{"compound": "reaction Ti(N(CH3)2)(Cp)* → Ti(N(CH3)2)* + (Cp)* on Si/Ti-terminated C54-TiSi2(131) (axes a < b < c)", "method": "RPBE//rev-vdW-DF2", "remark": "a much lower path may exist; the saddle is mainly another motion than the bond's breaking", "reaction barrier measured from the adsorbed reactant [eV]": 1.97}
{"compound": "the reaction CH3O* → HCHO* + H* on Al-terminated Al3Ti(110)", "method": "r²SCAN+rVV10//rev-vdW-DF2", "remark": "the same calculation in rev-vdW-DF2 missed its lab check", "reaction barrier measured from the adsorbed reactant [eV]": 1.53}
{"compound": "CH₃C(CH₃)CH₃* → CH₃CCH₃* + CH₃* on N/Ti-terminated TiN(100)", "method": "rev-vdW-DF2", "remark": "this method missed its lab check", "reaction barrier measured from the adsorbed reactant [eV]": 2.08}
{"compound": "surface reaction Rh(CH₂CHCH₂)(CO)(a) → Rh(CH₂CHCH₂)(a) + CO(a) on Si-terminated MnP-structured RhSi(011) (axes b < a < c)", "method": "r²SCAN+rVV10//rev-vdW-DF2", "remark": "the same calculation in rev-vdW-DF2 missed its lab check; only an estimate, as no saddle converged", "reaction barrier measured from the adsorbed reactant [eV]": 1.59}
{"compound": "CH₃CH* dissociation into CH₃* + CH* on the silicon-terminated (210) surface of HfSi (b < c < a setting)", "method": "rev-vdW-DF2", "remark": "this method missed its lab check", "reaction barrier measured from the adsorbed reactant [eV]": 1.55}
{"compound": "*BHCl₂ → *BCl₂ + *H over Mo(110)", "method": "optB88-vdW//rev-vdW-DF2", "remark": "the same calculation in rev-vdW-DF2 missed its lab check", "reaction barrier measured from the adsorbed reactant [eV]": 0.51, "E_a,app (from the gas-phase reactant) [eV]": -1.80}
{"compound": "loss of one H atom from adsorbed RuO(OH) to the surface, forming RuO₂* and H*, on Al-terminated RuAl(100)", "method": "optB88-vdW//rev-vdW-DF2", "remark": "the same calculation in rev-vdW-DF2 missed its lab check", "reaction barrier measured from the adsorbed reactant [eV]": 1.07}
{"compound": "reaction Ru(PhEt)(chd)* → Ru(PhEt)* + chd* on Ru(0001) precovered with 1.3 PhEt per nm²", "system": "1.59 nm² cell, PhEt: ethylbenzene, chd: 1,3-cyclohexadiene", "method": "optB88-vdW//rev-vdW-DF2", "remark": "the same calculation in rev-vdW-DF2 missed its lab check on clean surfaces' barriers; the path may rise further; only an estimate, as no saddle converged", "reaction barrier measured from the adsorbed reactant [eV]": 0.91}
{"compound": "the reaction CHC(CH)CH* → CHCCH* + CH* on Si-terminated hexagonal MoSi2(10-11)", "method": "r²SCAN+rVV10//rev-vdW-DF2", "remark": "the same calculation in rev-vdW-DF2 missed its lab check; the surface itself rearranges", "reaction barrier measured from the adsorbed reactant [eV]": 1.48}
{"compound": "loss of one N atom from adsorbed HCN to the Al/Sc-terminated Al₃Sc(111) surface, leaving CH* and N*", "method": "optB88-vdW//rev-vdW-DF2", "remark": "the same calculation in rev-vdW-DF2 missed its lab check", "reaction barrier measured from the adsorbed reactant [eV]": 0.53, "E_a,app (from the gas-phase reactant) [eV]": -1.28}
{"compound": "cyclo[CH₂CH₂CH₂CH₂CH₂CH₂CH₂CH]* → cyclo[CH₂CH₂CH₂CH₂CH₂CH₂CHCH]* + H* on Ir(111)", "method": "RPBE//rev-vdW-DF2", "reaction barrier measured from the adsorbed reactant [eV]": 0.35}
{"compound": "reaction Mo((CH3)3CN)(NH3)* → Mo((CH3)3CNH)(NH2)* on Mo/N-terminated β-Mo2N(001)", "method": "optB88-vdW//rev-vdW-DF2", "remark": "the same calculation in rev-vdW-DF2 missed its lab check", "reaction barrier measured from the adsorbed reactant [eV]": 1.32}
{"compound": "the reaction ring-C6* → chain-C6* on Rh(211)", "system": "chain-C6: a chain of bare carbon atoms, ring-C6: a ring of bare carbon atoms", "method": "r²SCAN+rVV10//rev-vdW-DF2", "remark": "the same calculation in rev-vdW-DF2 missed its lab check; the slab's lower magnetic state isn't used", "reaction barrier measured from the adsorbed reactant [eV]": 0.68}
{"compound": "the reaction NO* → N* + O* on Al/Co-terminated CoAl(110)", "method": "optB88-vdW//rev-vdW-DF2", "remark": "the same calculation in rev-vdW-DF2 missed its lab check", "reaction barrier measured from the adsorbed reactant [eV]": 0.23}
{"compound": "the reaction SiH2CH2CHCH2* → SiHCH2CHCH2* + H* on Co/Si-terminated CoSi2(110)", "method": "rev-vdW-DF2", "remark": "this method missed its lab check", "reaction barrier measured from the adsorbed reactant [eV]": 0.30}
{"compound": "surface step cyclo[CH₂CH₂CH₂CH₂CH]* → cyclo[CH₂CH₂CH₂CHCH]* + H* on the Al-terminated θ-CuAl₂(001) surface", "method": "rev-vdW-DF2", "remark": "this method missed its lab check", "reaction barrier measured from the adsorbed reactant [eV]": 1.00}
{"compound": "cleavage of the acetylacetonate ligand from adsorbed Al(C₂H₅)(acac) on Al/Ir-terminated IrAl(110) (both fragments remaining adsorbed)", "system": "acac: acetylacetonate", "method": "optB88-vdW//rev-vdW-DF2", "remark": "the same calculation in rev-vdW-DF2 missed its lab check; the saddle has no imaginary mode on a rigid slab; the surface itself rearranges; a much lower path may exist", "reaction barrier measured from the adsorbed reactant [eV]": 1.28}
{"compound": "loss of one Cl atom from adsorbed SiHCl₂ to the surface, forming SiHCl* and Cl*, on Si-terminated Mo₃Si(110)", "method": "optB88-vdW//rev-vdW-DF2", "remark": "the same calculation in rev-vdW-DF2 missed its lab check", "reaction barrier measured from the adsorbed reactant [eV]": 0.21}
{"compound": "surface reaction cyclo[CH(SiI₂)CHCHCHCH](ads) → cyclo[CH(SiI)CHCHCHCH](ads) + I(ads) on CoSi(100) with mixed Co/Si termination", "method": "rev-vdW-DF2", "remark": "this method missed its lab check; a bond is so stretched that an adsorbate may be little more than its pieces", "reaction barrier measured from the adsorbed reactant [eV]": 0.40}
{"compound": "CH₃N(C)CH₂CO* → CH₃N(C)CH₂* + CO* on Ni(111)", "method": "optB88-vdW//rev-vdW-DF2", "remark": "the same calculation in rev-vdW-DF2 missed its lab check", "reaction barrier measured from the adsorbed reactant [eV]": 0.60}
{"compound": "dissociation of adsorbed Al(N(CH₃)₂)F₂ into adsorbed AlF₂ and adsorbed N(CH₃)₂ on Al/Ni-terminated NiAl(110)", "method": "r²SCAN+rVV10//rev-vdW-DF2", "remark": "the same calculation in rev-vdW-DF2 missed its lab check", "reaction barrier measured from the adsorbed reactant [eV]": 1.11, "E_a,app (from the gas-phase reactant) [eV]": -1.49}
{"compound": "loss of one H atom from adsorbed CNH₂ to the Hf/N-terminated HfN(100) surface, leaving CNH* and H*", "method": "r²SCAN+rVV10//rev-vdW-DF2", "remark": "the same calculation in rev-vdW-DF2 missed its lab check; the program warned about an electronic state", "reaction barrier measured from the adsorbed reactant [eV]": 0.70}
{"compound": "the reaction AlCl3F* → AlCl3* + F* on Al-terminated γ-TiAl(110)", "method": "rev-vdW-DF2", "remark": "this method missed its lab check", "reaction barrier measured from the adsorbed reactant [eV]": 0.30}
{"compound": "PF₃* → PF₂* + F* step on the Ni-terminated δ-Ni₂Si(100) slab (axes b < a < c)", "method": "RPBE//rev-vdW-DF2", "reaction barrier measured from the adsorbed reactant [eV]": 1.35, "E_a,app (from the gas-phase reactant) [eV]": 0.19}
{"compound": "loss of one Cl atom from adsorbed SiH₃Cl to the surface, forming SiH₃* and Cl*, on Si-terminated TaSi₂(101̄2)", "method": "optB88-vdW//rev-vdW-DF2", "remark": "the same calculation in rev-vdW-DF2 missed its lab check; it probably has a faster way to split", "reaction barrier measured from the adsorbed reactant [eV]": 0.30, "E_a,app (from the gas-phase reactant) [eV]": -0.50}
{"compound": "the reaction SiH2OC(CH3)(CHC(CH3)(O))* → acac* + SiH2* on Si-terminated IrSi(011) (axes b < a < c)", "system": "acac: acetylacetonate", "method": "optB88-vdW//rev-vdW-DF2", "remark": "the same calculation in rev-vdW-DF2 missed its lab check; the saddle is mainly another motion than the bond's breaking", "reaction barrier measured from the adsorbed reactant [eV]": 1.16}
{"compound": "*CH₂C(O)CHCO → *CHC(O)CHCO + *H over Co(0001)", "method": "r²SCAN+rVV10//rev-vdW-DF2", "remark": "the same calculation in rev-vdW-DF2 missed its lab check", "reaction barrier measured from the adsorbed reactant [eV]": 1.13}
{"compound": "*SiF₂CH₃ → *SiFCH₃ + *F over W(110)", "method": "rev-vdW-DF2", "remark": "this method missed its lab check", "reaction barrier measured from the adsorbed reactant [eV]": 0.54}